First-principles data

Compound, Space group, System, Functional, Remark, Result
"hydroxylated tetragonal SrTiO3(001), SrO-ended, with 3.3 OH that bridge two Sr and 3.3 lattice OH per nm²", -, "band of the Ti-O stretch of OH bonded to two Sr and Ti (mixed with the symmetric Sr-O stretch of OH bonded to two Sr and Ti; skeletal bend at OH bonded to two Sr and Ti; 3 modes per cell), cell area 1.2 nm²", DFT (PBEsol), "such values missed their lab check in r2SCAN+rVV10; the real surface's full reconstruction is left out; less sure, as it couples to atoms that were held", mean harmonic wavenumber weighted by IR intensity 488 cm^-1
gallium nitride, -, "vacancy–boron defect pair (V_{N}–B_{Ga}), charge +3, Cs symmetry, local vibrational mode: the 2nd highest of 9", DFT (r2SCAN), -, harmonic vibrational frequency 924 cm^-1; harmonic vibrational frequency with the defect's ¹¹B replaced by ¹⁰B 955 cm^-1
α-cristobalite SiO2(101) surface with 4.9 single silanol groups per nm², -, "band of the bend of OH bonded to Mg and Si (mixed with the Si-O stretch of OH bonded to Mg and Si; the lower in wavenumber of 2 such; one mode per cell) at the reacting site after the step Mg-O-H* + HfCl4 → Mg-O-HfCl3* + HCl (earlier: MgCp2 binds at O-H and loses Cp as CpH, then H2O replaces the grafted group's Cp with OH, releasing CpH), cell area 1.6 nm²", r2SCAN+rVV10, such values missed their lab check in r2SCAN+rVV10; the product may have lower forms, harmonic frequency 952 cm^-1
BN, F-43m, "vacancy of B next to interstitial H, charge -2, C3v symmetry, local vibrational mode: the only one, mainly a stretch of N-H", PBEsol at r2SCAN's lattice, -, harmonic vibrational frequency 2602 cm^-1
bare InP(110) surface, -, "band of the In-N stretch of N bonded to two C and In (mixed with the skeletal bend at N bonded to two C and In; one mode per cell) at the reacting site after the step SiMe3(NMe2) → SiMe3* + NMe2*, cell area 1.5 nm²", r2SCAN+rVV10, the product may have lower forms, harmonic frequency 503 cm^-1; harmonic frequency ω of the deuterated analog (D for H) 443 cm^-1
bare Mo(110), -, "band of the C-C stretch of CH3 bonded to C (mixed with the bend of CH bonded to two C and two Mo; C-C stretch of C bonded to three C and Mo; one mode per cell) at the reacting site after the step Pt(MeCp)Me3 → Pt(MeCp)Me2* + Me*, 1.1 nm² cell", r2SCAN+rVV10, "such values missed their lab check in r2SCAN+rVV10; other bonds also changed, which the equation doesn't show; the product may have lower forms", harmonic frequency 1310 cm^-1; harmonic frequency ω of the deuterated analog (D for H) 1273 cm^-1
ZnTe, F-43m, "Cl on Te's site next to interstitial H, charge 0, C2v symmetry, local vibrational mode: the 3rd highest of 4, a bend or wag of H across its bonds to Zn and Zn", DFT (r2SCAN), -, harmonic vibrational frequency 563 cm^-1; harmonic wavenumber for a supercell of 64 lattice sites with single-k-point sampling 559 cm^-1; ω_harm (defect H → D) 400 cm^-1
bare (111)-oriented Rh, -, "band of the antisymmetric deformation of CH3 bonded to Al and Rh (the lower in wavenumber of 2 such; one mode per cell) at the reacting site before the step Cl* + AlMe2* → AlMe2Cl (earlier: AlMe2Cl monomer dissociates at its bond to Cl), cell area 1.0 nm²", r2SCAN+rVV10, such values missed their lab check in r2SCAN+rVV10, harmonic frequency 1402 cm^-1; harmonic frequency ω of the deuterated analog (D for H) 1022 cm^-1
2H-molybdenum disulphide, -, "oxygen–nitrogen defect pair (O_{S}–N_{S}), 2H polytype, at the measured lattice, charge -1, C3v symmetry, local vibrational mode: the 2nd highest of 3, 2-fold degenerate", RPBE, -, harmonic vibrational frequency 530 cm^-1
"NH2/NH-terminated β-Si3N4(10-10) (4.5 NH2 nm⁻², 4.5 NH nm⁻²)", -, "band of the wag of NH2 bonded to Si (mixed with the motion of the slab's own bonds; 6 modes per cell), cell area 1.3 nm²", DFT (PBEsol), "such values missed their lab check in r2SCAN+rVV10; less sure, as it couples to atoms that were held", mean harmonic wavenumber weighted by IR intensity 713 cm^-1
AlN(10-10) with OH and H coadsorbed one per site on all first-layer Al and N atoms respectively, -, "band of the O-H stretch of hydrogen-bonded OH bonded to Al and Hf (one mode per cell) at the reacting site after the step O-H* + HfCl4 → O-HfCl3* + HCl, cell area 0.9 nm²", DFT (PBEsol), the product may have lower forms, harmonic frequency 3203 cm^-1
bare (110)-oriented W, -, "band of the skeletal bend at C bonded to O and three W (mixed with the W-C stretch of C bonded to O and three W; skeletal bend at W bonded to C, O and 10 W; one mode per cell) at the reacting site after the step Ru(dmbd)(CO)3 → Ru(dmbd)(CO)2* + CO* (dmbd = 2,3-dimethylbutadiene), cell area 1.1 nm²", r2SCAN+rVV10, such values missed their lab check in r2SCAN+rVV10; the product may have lower forms, harmonic frequency 345 cm^-1; harmonic frequency ω of the deuterated analog (D for H) 344 cm^-1
hydroxylated m-HfO2(-111) (2.3 terminal OH and 2.3 μ-OH per nm²), -, "band of the bend of OH bonded to two Hf (the 3rd highest in wavenumber of 3 such; one mode per cell) at the reacting site after the step O-H* + Si2Cl6 → O-Si(SiCl3)Cl2* + HCl (SiCl3 = trichlorosilyl), cell area 1.3 nm²", DFT (PBEsol), "such values missed their lab check in r2SCAN+rVV10; the product may have lower forms; less sure, as it couples to atoms that were held", harmonic frequency 940 cm^-1
Si(100)-(2×1):H with one H bonded to each Si of every dimer, -, "band of the Si-C stretch of CH2 bonded to C and Si (one mode per cell) at the reacting site after the step Si-H* + Si(nPr)Cl3 → Si-Si(nPr)Cl2* + HCl, cell area 1.2 nm²", DFT (PBEsol), the product may have lower forms, harmonic frequency 718 cm^-1
3C-SiC, F-43m, "B on C's site next to B on Si's site, 3C polytype, charge 0, C3v symmetry, local vibrational mode: the only one, mostly of atoms other than the defect's B and B, 2-fold degenerate, in a phonon gap", DFT (r2SCAN), "its lab check passed, but had no case like this", harmonic vibrational frequency 671 cm^-1; harmonic vibrational frequency ω calculated with the smaller number of displacements used for comparing DFT functionals 673 cm^-1; harmonic wavenumber ω for the doubly ¹⁰B-substituted defect (¹¹B₂ → ¹⁰B₂) 674 cm^-1
amorphous InGaZnO4 with 6.9 OH/nm², -, "band of the bend of OH bonded to two Zn (mixed with the W-F stretch of F bonded to W; the lower in wavenumber of 2 such; one mode per cell) at the reacting site before the step O-H* + O-WF5* → (O)2WF4* + HF (earlier: WF6 binds at O-H and loses F as HF), cell area 1.2 nm²", rev-vdW-DF2, "such values missed their lab check in r2SCAN+rVV10; one small patch, and a learned potential made the glass", harmonic frequency 633 cm^-1
cubic BAs, F-43m, "interstitial H, charge +1, Cs symmetry, local vibrational mode: the highest of 3, an asymmetric B-H-As stretch", DFT (r2SCAN), "rough, as the stretch pulls hard on its neighbours", harmonic vibrational frequency 2318 cm^-1; harmonic wavenumber for a supercell of 64 lattice sites with single-k-point sampling 2243 cm^-1; ω_harm (defect H → D) 1660 cm^-1; ω_harm (¹¹B → ¹⁰B at one B site 1.26 Å from the defect H) 2320 cm^-1
bare (111)-oriented Ir, -, "band of the Ir-O stretch of O bonded to Ir and Mo (one mode per cell) at the reacting site after the step MoOCl4 → MoOCl3* + Cl*, cell area 1.0 nm²", DFT (PBEsol), such values missed their lab check in r2SCAN+rVV10; the product may have lower forms, harmonic frequency 425 cm^-1
monoclinic zirconium dioxide, No. 14, "silicon–lanthanum defect pair (Si_{Zr}–La_{Zr}), charge -1, C1 symmetry, local vibrational mode: the 2nd highest of 3, mainly a stretch of O-Si", RPBE at r2SCAN's lattice, "its lab check passed, but had no case like this", harmonic vibrational frequency 864 cm^-1
bare Co(0001), -, "band of the symmetric Co-O stretch of O bonded to two Co and Mo (one mode per cell) at the reacting site after the step MoO2Cl2 → MoO2Cl* + Cl*, 0.8 nm² cell", r2SCAN+rVV10, such values missed their lab check in r2SCAN+rVV10; the product may have lower forms, harmonic frequency 324 cm^-1
clean Ge(001)-(2×1) surface, -, "band of the wag of BH2 bonded to two Ge (one mode per cell) at the reacting site after the step BH3(g) → BH2* + H* (at the two atoms of one dimer (bare Ge and bare Ge)), cell area 2.6 nm²", DFT (PBEsol), "other bonds also changed, which the equation doesn't show; the product may have lower forms", harmonic frequency 714 cm^-1
MgO, Fm-3m, "N on O's site next to Ti on Mg's site, charge +1, C4v symmetry, local vibrational mode: the only one, mainly a stretch of Ti-N", PBEsol at r2SCAN's lattice, "its lab check passed, but had no case like this", harmonic vibrational frequency 809 cm^-1
bare α-Al2O3(0001), -, "band of the antisymmetric Al-O stretch of O bonded to three Al and Hf (mixed with the Al-O stretch of O bonded to three Al and Hf; Hf-O stretch of O bonded to three Al and Hf; the lower in wavenumber of 2 such; one mode per cell) at the reacting site before the step HfCl3* → HfCl2* + Cl* (earlier: HfCl4 dissociates at its bond to Cl), 1.4 nm² cell", rev-vdW-DF2, "such values missed their lab check in r2SCAN+rVV10; other bonds also changed, which the equation doesn't show", harmonic frequency 741 cm^-1